First-principles data

With rVV10, we obtain for Sn2ZrSiO6 (space group R3, rhombohedral) an elastic modulus C13 of 16.20 GPa, an elastic modulus C33 of 27.54 GPa, an elastic modulus C44 of 13.01 GPa and a polycrystalline Poisson's ratio ν (Hill average) of 0.254.
With DFT (PBEsol), we obtain for Pb3HfTi2O9 (space group P4mm, tetragonal) an elastic modulus C13 of 91.57 GPa, an elastic modulus C33 of 95.06 GPa, an elastic modulus C44 of 13.98 GPa, a polycrystalline Poisson's ratio ν (Hill average) of 0.363, a vL (polycrystal) of 4.212 km/s and a transverse sound velocity vt of the polycrystalline aggregate of 1.954 km/s.
With DFT (PBEsol), we obtain for Fe3Al2Ge (space group P-3m1) an elastic modulus C13 of 106.1 GPa, an elastic modulus C33 of 395.7 GPa, an elastic modulus C44 of 105.1 GPa, a largest on-site spin moment of 0.402 Bohr magnetons, a polycrystalline Poisson's ratio ν (Hill average) of 0.257 and a vL (polycrystal) of 7.120 km/s.
With vdW-DF2, we obtain for MgLa2Zn (space group P4/mmm) an elastic modulus C13 of 28.82 GPa, an elastic modulus C33 of 49.83 GPa, an elastic modulus C44 of 29.32 GPa, a polycrystalline Poisson's ratio ν (Hill average) of 0.269, a vL (polycrystal) of 3.577 km/s and a transverse sound velocity vt of the polycrystalline aggregate of 2.012 km/s.